First-principles data

## Ba6TeSe5 (space group C2/m)
r²SCAN+rVV10 results
bulk modulus K: 39 GPa

## Ti2Zn3 (space group P4/m)
r2SCAN results
bulk modulus K: 109 GPa